{"compound": "Nb2CuO6", "space_group": "No. 2", "method": "PBEsol", "remark": "not the ground state", "enthalpy of formation [eV atom⁻¹]": -2.19}
{"compound": "InZnY2", "space_group": "No. 225", "method": "r2SCAN", "enthalpy of formation [eV atom⁻¹]": -0.52}
{"compound": "Zn3Se2Te", "space_group": "Cc", "method": "r²SCAN+D4", "enthalpy of formation [eV atom⁻¹]": -0.73}
{"compound": "BiSn2Au2Ag8Sb3", "space_group": "No. 42", "method": "r2SCAN", "enthalpy of formation [eV atom⁻¹]": 0.11}
{"compound": "Ga5N2P3", "space_group": "No. 44", "method": "PBEsol", "enthalpy of formation [eV atom⁻¹]": -0.31}
{"compound": "Bi4Ca4O8IBr2Cl", "space_group": "No. 1", "method": "PBEsol", "enthalpy of formation [eV atom⁻¹]": -2.03}
{"compound": "Sc3IrRhSn", "space_group": "I4/mmm", "method": "r2SCAN", "enthalpy of formation [eV atom⁻¹]": -0.95}
{"compound": "CuZr4As", "space_group": "No. 124", "method": "MACE-MPA-0 (machine-learned potential)", "enthalpy of formation [eV atom⁻¹]": -0.50}
{"compound": "WHfS4", "space_group": "No. 4", "method": "PET-MAD-S 1.6 (machine-learned potential)", "enthalpy of formation [eV atom⁻¹]": -1.02}
{"compound": "VMoSeTe3", "space_group": "No. 12", "method": "r²SCAN+rVV10", "remark": "doubtful: it includes the strain energy of another functional's geometry", "enthalpy of formation [eV atom⁻¹]": -0.39}
{"compound": "ZnTl2SiTe4", "space_group": "No. 121", "method": "HSE06", "enthalpy of formation [eV atom⁻¹]": -0.36}
{"compound": "Zr2YN3", "space_group": "No. 139", "method": "r2SCAN", "enthalpy of formation [eV atom⁻¹]": -1.93}
{"compound": "SnBe2SiSb4", "space_group": "No. 82", "method": "LDA", "remark": "doubtful: it includes the strain energy of another functional's geometry", "enthalpy of formation [eV atom⁻¹]": 0.07}
{"compound": "Al5Ni4Co", "space_group": "No. 12", "method": "r2SCAN", "enthalpy of formation [eV atom⁻¹]": -0.64}
{"compound": "Ta2Re3W2", "space_group": "Cm", "method": "BEEF-vdW", "remark": "doubtful: it includes the strain energy of another functional's geometry", "enthalpy of formation [eV atom⁻¹]": -0.11}
{"compound": "Pt4Rh4W", "space_group": "No. 139", "method": "MACE-MPA-0 (machine-learned potential)", "enthalpy of formation [eV atom⁻¹]": -0.18}
{"compound": "tysonite-type BiF3", "measured": "BiF3 (phase not stated): formation enthalpy = -900 kJ/mol, or -2.33 eV/atom (298 K)", "method": "PBEsol+D3", "remark": "doubtful: it includes the strain energy of another functional's geometry", "enthalpy of formation [eV atom⁻¹]": -2.45}
{"compound": "HfTaS2Te2", "space_group": "P3m1", "method": "r²SCAN+D3(BJ)", "enthalpy of formation [eV atom⁻¹]": -1.07}
{"compound": "Ag2SiO3", "space_group": "Pmmn", "method": "SevenNet-0 (machine-learned potential)", "enthalpy of formation [eV atom⁻¹]": -1.32}
{"compound": "GaPtSc", "space_group": "No. 189", "method": "MS0", "remark": "doubtful: it includes the strain energy of another functional's geometry", "enthalpy of formation [eV atom⁻¹]": -1.18}
{"compound": "AlGaLa2Si4", "space_group": "No. 38", "method": "PBEsol", "enthalpy of formation [eV atom⁻¹]": -0.51}
{"compound": "Cu4Ni4Pd", "space_group": "No. 139", "method": "r²SCAN+rVV10", "remark": "doubtful: it includes the strain energy of another functional's geometry", "enthalpy of formation [eV atom⁻¹]": 0.04}
{"compound": "CrLiSe2", "space_group": "No. 166", "method": "SevenNet-l3i5 (machine-learned potential)", "enthalpy of formation [eV atom⁻¹]": -0.84}
{"compound": "Au4ScCa", "space_group": "No. 123", "method": "HSE06", "remark": "doubtful: it includes the strain energy of another functional's geometry", "enthalpy of formation [eV atom⁻¹]": -0.70}